Simulation summary

compound; system; functional; remark; IIR lost per cell (one line of equal height) [km/mol]
α-cristobalite SiO₂(101) with a single-silanol density of 4.9 nm⁻²; loss peak (mostly the O-H stretch of weakly hydrogen-bonded OH bonded to Si) in the infrared difference spectrum (after less before, reacting groups only, field normal to the surface, 20 cm-1 line width) of the step O-HfBr3* + H2O → O-HfBr2(OH)* + HBr (earlier: HfBr4 binds at O-H and loses Br as HBr), 1.6 nm² cell; r2SCAN+rVV10; "not checked against measurements; the product may have lower forms"; 91